Calculated properties

ZrAuZn4 (space group #191), neutral zinc-on-zirconium antisite (Zn_{Zr}), 36-atom supercell; r²SCAN; D(E) averaged from about 0.4 eV below to about 0.4 eV above E_F 0.331 states/eV per atom
Au5Cu4Ga2 (space group #12); PBEsol; D(E) averaged from about 0.4 eV below to about 0.4 eV above E_F 0.285 states/eV per atom; polycrystalline shear modulus in the Voigt-Reuss-Hill approximation 27.48 GPa; Hill-averaged Young's modulus 77.72 GPa; ν (Hill average) 0.414; polycrystalline longitudinal sound velocity 3.634 km/s; polycrystalline transverse sound velocity 1.393 km/s